1. Bi2Te3O10 (C2/c), -2.25% biaxial strain in the (001) plane, other dimensions held: DFT (r2SCAN) mean electron effective mass 2.15 m_e
2. TlAgNa2F6 (R3): vdW-DF3-opt1 mean electron effective mass 0.57 m_e
3. Sc2GeO4 (Fd-3m): mBJ mean electron effective mass 1.28 m_e
4. CsCu2P (I41/amd): GLLB-SC mean electron effective mass 0.53 m_e